GGA-PBE predicts that ordered Sn₀.₅Ge₀.₅Sb₂Se₄ in Cm (+1% uniaxial strain along [100]) has a longest distance from Sb to its first shell of neighbours of 3.444 Å and a mean transverse strain of -0.330 %.

GGA-PBEsol predicts that Sb₂V₂P₃Cl₃ in Pmm2 has a longest distance from Sb to its first shell of neighbours of 2.694 Å.

GGA-PBEsol gives ordered Ga₀.₇₅Al₀.₂₅Sb in Cm (+2.4% biaxial strain in the (001) plane) a longest distance from Sb to its first shell of neighbours of 2.707 Å and a strain normal to the (001) plane of -1.775 %.

GGA-PBEsol gives Ge₂Sb₂SeTe₄ in Cm (+1.6% biaxial strain in the (001) plane) a longest distance from Sb to its first shell of neighbours of 3.151 Å and a strain normal to the (001) plane of -0.684 %.